Calculated properties

formula  symmetry  functional  rigidity modulus [GPa]  E-modulus [GPa]
HgCd4Te5  R3m  DFT (r2SCAN)  14  38
Zr2CAs  #194  DFT (r2SCAN)  107  266
KCO2N5  #14  DFT (r2SCAN)  5  14
In4K  #139  r2SCAN+rVV10  17  44
BaSi2-type barium digermanide  -  r2SCAN+rVV10  21  53
Mo2NbC2  #166  DFT (r2SCAN)  121  318
Ti3FeRbO8  #8  r2SCAN+U  53  142
Sr2SiS4  P21/m  r2SCAN+rVV10  21  54
MnAg2SiSe4  #7  DFT (r2SCAN)  14  38
Sc3P  #62  r2SCAN+rVV10  52  129
Bi2AsS2  #12  r2SCAN+rVV10  23  57
MnTb2Se4  #227  DFT (r2SCAN)  21  57
CoScGe  #62  DFT (r2SCAN)  77  190
InAuTe2  #15  r2SCAN+rVV10  13  34
SnAlCuS4  #91  r2SCAN+rVV10  45  115
AlIn2N3  #36  r2SCAN+rVV10  77  199
GaFeMn  #62  DFT (r2SCAN)  70  177
CdSe2O5  C2/c  DFT (r2SCAN)  16  41
MgAl5O8  F-43m  DFT (r2SCAN)  67  180
Mg3Ga2Se6  C2  DFT (r2SCAN)  18  48
Pd2TlSe3  #164  DFT (r2SCAN)  16  40
In2Pd2La  #11  DFT (r2SCAN)  14  40
SrMg2Zn3  P6/mmm  DFT (r2SCAN)  33  80
Co4Sc3P4  #71  DFT-PBEsol  121  298